Ga2Ca3N4 [C2/c], Tb_Ca, Wyckoff position 4e at (0, 0.1, 0.25); HSE06 hybrid DFT (remark: 4f levels left out); (+/-) defect level above the top of the valence band 2.94 eV; (+/-) defect level below the bottom of the conduction band 0.24 eV
GaCu2RuSc4 [R-3m]; r2SCAN meta-GGA; average volume per atom 17.2 Å^3/atom